- hydroxylated MgO(111), with 13.1 bridging OH per nm², surface O atom (bonded to 3 Mg, and to Mg of the adsorbate; level with the adsorbate-free surface's top heavy atom) beside the adsorbed product of the step O-H* + MgCp2 → O-Mg(C5H5)* + CpH, coverage 1.09 per nm²: r2SCAN on r2SCAN+rVV10 geometries (remark: the product may have lower forms) ground-state Bader charge of O -1.62 e, Bader atomic charge q(O) in the core-hole final state, hole charge counted -0.89 e
- monoclinic zirconia, substitutional germanium impurity at the zirconium site neighboring a substitutional fluorine impurity at the oxygen site (Ge_Zr–F_O), charge +1, on the O site with 3 Zr at 2.05 to 2.16 Å: r²SCAN O Bader charge averaged over 2 atoms located 2.0 Å from the center of the defect -1.29 e, Bader partial charge q on one oxygen atom lying 2.2 Å from the defect center -1.33 e, Bader partial charge q on one oxygen atom lying 2.4 Å from the defect center -1.32 e, Bader partial charge q on one oxygen atom lying 2.5 Å from the defect center -1.29 e, Bader partial charge q on one zirconium atom lying 3.0 Å from the defect center 2.68 e, Bader partial charge q on one oxygen atom lying 3.1 Å from the defect center -1.36 e
- ordered Hf0.5Zr0.5O2 in Pc, no. 7, zirconium vacancy neighboring a substitutional fluorine impurity at the oxygen site (V_Zr–F_O), polar orthorhombic phase, Hf and Zr in alternate (001) planes, charge -3, on the O site with 2 Zr at 2.04 to 2.16 Å and 1 Hf at 2.13 Å: r²SCAN O Bader charge averaged over 3 atoms located 3.1 Å from the center of the defect -1.31 e, Bader partial charge q on one oxygen atom lying 3.3 Å from the defect center -1.34 e, O Bader charge averaged over 2 atoms located 3.4 Å from the center of the defect -1.31 e, Bader partial charge q on one oxygen atom lying 3.5 Å from the defect center -1.35 e, Bader partial charge q on one zirconium atom lying 3.5 Å from the defect center 2.62 e, Bader partial charge q on one oxygen atom lying 3.7 Å from the defect center -1.36 e
- hydroxylated m-HfO2(-111) with terminal and bridging OH coverages of 2.3 and 2.3 nm⁻², O atom (bonded to Ru, and to Hf of the surface; one of 2 alike) of intact adsorbed RuO4, coverage 0.76 per nm²: r2SCAN on r2SCAN+rVV10 geometries ground-state Bader charge of O -0.81 e, range of initial-state O 1s core-level shifts among like atoms (max − min) 0.12 eV
- amorphous Al2O3 with 7.2 OH per nm², surface O atom (bonded to H and 2 Al, and to Mg of the adsorbate; donating an H bond to O; 1.3 Å below the adsorbate-free surface's top heavy atom) beside intact adsorbed MgCp2, coverage 0.90 per nm²: r2SCAN on r2SCAN+rVV10 geometries (remark: one small patch, and a learned potential made the glass; the surface is metastable, as it has a lower form; partly dissociated, with a bond stretched by over 18%; a bond of the surface opens) ground-state Bader charge of O -1.56 e, Bader atomic charge q(O) in the core-hole final state, hole charge counted -0.95 e
- amorphous SiO2 with 4.1 OH per nm², O atom (in O2S; bonded to S, and to Si of the surface; accepting an H bond from O) of reacted SO2 (inserted into a surface Si-O bond), coverage 0.69 per nm²: r2SCAN on r2SCAN+rVV10 geometries (remark: one small patch, and a learned potential made the glass; the surface is metastable, as it has a lower form; other products may be lower) ground-state Bader charge of O -1.42 e, Bader atomic charge q(O) in the core-hole final state, hole charge counted -0.82 e, Bader electrons gained by the adsorbate upon core-hole creation (overestimates the charge transfer) 0.27
- A-lanthanum oxide, oxygen self-interstitial neighboring hydrogen in an interstitial position (O_i–H_i), charge -1, on the O site with 6 La at 2.73 Å, atom: O with 1 H at 1.19 Å, 3 La at 2.28 to 2.36 Å and 2 O at 2.33 to 2.55 Å, part of the defect: r²SCAN ground-state Bader charge of O -1.37 e
- bare Si(100), with buckled dimers (p(2×2)), O atom (bonded to N) of intact adsorbed N2O, coverage 0.85 per nm²: r2SCAN on r2SCAN+rVV10 geometries (remark: at best metastable, as a reacted form is lower) ground-state Bader charge of O -0.49 e
- hydroxylated wurtzite ZnO(0001) surface with 5.6 OH per nm² in bridge sites, surface O atom (bonded to 3 Zn, and to Zn of the adsorbate; 0.1 Å below the adsorbate-free surface's top heavy atom) beside the adsorbed product of the step O-ZnEt* + O3 → O-Zn(OOOEt)* (earlier: ZnEt2 binds at O-H and loses Et as C2H6), coverage 0.92 per nm²: r2SCAN on r2SCAN+rVV10 geometries (remark: the slab has an unscreened polarization field; the product may have lower forms) ground-state Bader charge of O -1.24 e, Bader atomic charge q(O) in the core-hole final state, hole charge counted -0.80 e
- cubic indium oxide, oxygen self-interstitial neighboring a substitutional hafnium impurity at the indium site (O_i–Hf_In), charge +1, on the In site with 6 O at 2.13 to 2.23 Å, atom: O with 1 O at 1.48 Å, 1 Hf at 2.12 Å and 2 In at 2.18 to 2.30 Å, bonded to the defect's own O: r²SCAN ground-state Bader charge of O -0.73 e, change in O Bader charge relative to the perfect crystal 0.56 e
- Ru(0001) surface with a 1/4 ML p(2×2) oxygen adlayer in hcp hollow sites, surface O atom (bonded to Ru, and to Si of the adsorbate; 0.9 Å above the adsorbate-free surface's top heavy atom) beside reacted SiBr4 (split into Br2Si (on O and Ru) and 2 × Br (on Ru)), coverage 0.99 per nm²: r2SCAN on r2SCAN+rVV10 geometries (remark: other products may be lower) ground-state Bader charge of O -1.32 e, Bader atomic charge q(O) in the core-hole final state, hole charge counted -0.85 e
- clean (110) surface of GaAs, O atom (bonded to H and C) of intact adsorbed acetic acid, coverage 0.74 per nm²: r2SCAN on r2SCAN+rVV10 geometries ground-state Bader charge of O -1.20 e
- InGaZnO4 in P2/m, Pt on Ga's site, Ga and Zn ordered in rows, charge +1: r²SCAN 4-atom average QTAIM charge for the lower-valued of 2 kinds of O site 2.0 Å from the defect centre -1.12 e, Bader charge of one O atom 2.0 Å from the defect center (higher value of the 2 types at that distance) -1.00 e, Zn Bader charge averaged over 4 atoms located 3.2 Å from the center of the defect 1.33 e, Bader partial charge q on one gallium atom lying 3.2 Å from the defect center 1.91 e, Bader partial charge q on one gallium atom lying 3.4 Å from the defect center 1.93 e, Zn Bader charge averaged over 2 atoms located 3.5 Å from the center of the defect 1.35 e
- amorphous SiO2 film with W(110) top and bottom electrodes and 1.8 × 10¹⁴ cm⁻² of extra oxygen, O atom (bonded to 2 Si at 1.64 to 1.72 Å and 1 W at 2.46 Å; 2.5 Å into the amorphous SiO2 from the electrode's outer plane) in a stack: r²SCAN (remark: one small model of the interface; the stack has a lower, rebuilt form) ground-state Bader charge of O -1.67 e, core-hole-induced increase in on-site electron occupation for bands within about 1 eV of EF -0.03
- gaseous tetramethoxotin (Sn(OMe)4), O atom (bonded to C and Sn; one of 4 alike), isolated molecule: r2SCAN on r2SCAN+rVV10 geometries ground-state Bader charge of O -1.16 e, Bader atomic charge q(O) in the core-hole final state, hole charge counted -0.67 e
- vanadium in Im-3m, no. 229, migration of the oxygen interstitial, at the highest saddle for diffusion in three dimensions, O next to 4 V: r²SCAN (remark: run without spin, though r2SCAN would give the crystal moments) q_Bader(O) -1.32 e, O Bader volume 9.0 Å³
- clean (111) surface of Cu2O, surface O atom (bonded to 4 Cu; 1.1 Å below the surface's top heavy atom; one of 4 alike): r2SCAN on r2SCAN+rVV10 geometries (remark: another termination may be more stable; the surface is metastable, as it has a lower form) ground-state Bader charge of O -1.09 e, Bader atomic charge q(O) in the core-hole final state, hole charge counted -0.74 e
- 2H-aluminum nitride, oxygen in an interstitial position (O_i), charge -2, atom: O with 3 Al at 1.79 Å, part of the defect: r²SCAN ground-state Bader charge of O -1.71 e